r2SCAN+rVV10 gives HfRe2N6 [#15] an E_f of -0.37 eV atom⁻¹.

r2SCAN predicts that NaLi2TaO4 [#15] has an E_f of -2.63 eV atom⁻¹.

r2SCAN+U predicts that Cu2Mo2O7 [#2] has an E_f of -1.54 eV atom⁻¹.

r2SCAN gives Cd2Al2S5 [P-3m1] an E_f of -0.99 eV atom⁻¹.

r2SCAN+U+rVV10 gives RbBa16V7I48 [#2] an E_f of -1.65 eV atom⁻¹.

r2SCAN predicts that RuTaO5 [#14] has an E_f of -2.03 eV atom⁻¹.

r2SCAN gives Pt5GaAs [P4/mmm] an E_f of -0.39 eV atom⁻¹.

HSE06 gives Bi2W2O9 [#60] an E_f of -1.79 eV atom⁻¹.

r2SCAN gives Zr2Si2AsS [#129] an E_f of -1.10 eV atom⁻¹.

r2SCAN predicts that Mg15Ti16RuO48 [#146] has an E_f of -3.15 eV atom⁻¹.

r2SCAN+rVV10 gives MgIn4Te4 [#166] an E_f of -0.46 eV atom⁻¹.

r2SCAN gives CaLaN3 [#109] an E_f of -0.99 eV atom⁻¹.